Computed values

With r2SCAN, we obtain for ordered Hf0.5Zr0.5N (P63/mmc) a magnetic moment of 0.00 μ_B/atom.
With r2SCAN, we obtain for Mg14Ti7O12N9 (P-3m1) a formation energy from the elements of -2.46 eV atom⁻¹.
With r2SCAN, we obtain for zinc hafnium nitride (ZnHfN2) (P3m1) (temperature: 300) a lattice thermal conductivity along the most conductive direction at 300 K (BTE, r2SCAN) of 9.12 W/mK, a lattice contribution to the thermal conductivity at 300 K (directional average, single isotope per element, r2SCAN + BTE) of 8.76 W/mK, a four-phonon (4ph) share of scattering among the phonons responsible for heat transport at 300 K from the Peierls–Boltzmann equation in r2SCAN of 9.3 %, a MFP below which phonons contribute 50% of κ_lat at 300 K (r²SCAN, BTE) of 34.7 nm, a κ_lat along the a axis at 300 K from the phonon Boltzmann equation in r2SCAN of 9.12 W/mK and a b-axis lattice thermal conductivity at 300 K from the Boltzmann transport equation with r2SCAN of 9.12 W/mK.
With r²SCAN's bands fitted to HSE06's (with spin-orbit coupling), we obtain for Zn3As2Se6 (I-43m) (temperature: 900, bands: hse06, carriers: electrons, doping: 19) a HSE06+SOC band gap of the bands used of 2.57 eV.